Calculated properties

| formula | space group | method | remark | result |
|---|---|---|---|---|
| BaSrZnGe | Amm2 | r2SCAN meta-GGA | - | average volume per atom 32.5 Å³/atom |
| CsPH2 | Imm2 | PET-MAD-S 1.6 (machine-learned potential) | without LO-TO splitting | top zone-centre optical mode 2324 cm^-1 |
| ZrCo₂P₂ | P3̄m1, No. 164 | r2SCAN meta-GGA | without LO-TO splitting | top zone-centre optical mode 406 cm^-1 |
| Be₂SSe | P4̄m2, No. 115 | optPBE-vdW | - | average volume per atom 16.1 Å³/atom |
| SrPbTi2O6 | Pmm2 | DFT (PBEsol) | - | formation enthalpy -2.84 eV/atom |
| BaPtZn | P6₃/mmc, No. 194 | HSE06 hybrid DFT | - | frequency of the lowest Γ-point optical mode (negative values denote imaginary frequencies) 48.61 cm^-1 |
| Sr₅Mg₃Ge₄ | P4̄3m, No. 215 | DFT (PBEsol) | - | electron band mass 0.11 m₀ |
| ZrPtSi | Pnma, No. 62 | HLE17 | - | computed bandgap energy 0.00 eV |